Calculated properties

Ca2HfZrSb4 (P2/m, No. 10) was studied in r2SCAN meta-GGA, where its theoretical bandgap equals 0.00 eV. Fe7InN2 (Fm-3m) (+0.75% biaxial strain in the (001) plane) was studied in HISS (remark: doubtful), where its magnetic moment equals 1.77 μB per atom. Within DFT-LDA, Y2ScAlN4 (C2/m, No. 12) (under uniaxial strain of +2% in the [010] direction) (remark: doubtful: the gap is so narrow that the bands may be crossed or inverted) is found to have a theoretical bandgap of 0.09 eV. LaCoH5 (Immm, No. 71) (at 4 gigapascals) was studied in PBEsol+DMFT, where its largest persistent d-electron local moment in the paramagnet equals 0.201 μ_B, its maximum equal-time d-shell moment equals 1.309 μ_B and its mass enhancement m*/m equals 1.480.